Q: What does HSEsol give for ordered Hf0.5Ti0.5O2(001) (P2/c, No. 13) (10.3 Å film)?
A: The ionization potential is 7.11 eV.